CuAlTe$_2$ [R-3m], (11-20)-oriented surface, slab thickness = 4.0 Å by PBE => electron affinity 3.34 eV